Task: estimate the PET-OMAD-S (machine-learned potential) result for GeSiN2O (Cc, no. 9) (remark: without LO-TO splitting).
Answer: highest-frequency Γ mode without LO–TO splitting 980 cm⁻¹

Task: estimate the mBEEF result for L10 IrMn.
Answer: net magnetization 0.00 μB/atom

Q: What does EV93 give for K2CdPbO4 (P2/m, no. 10)?
A: The direction-averaged optical dielectric constant is 4.049 and the mean long-wavelength refractive index is 2.012.

Task: estimate the r2SCAN meta-GGA result for HgHfCl6 (R-3, no. 148) (+3% uniaxial strain along [0001]).
Answer: mean atomic volume 25.9 Å3/atom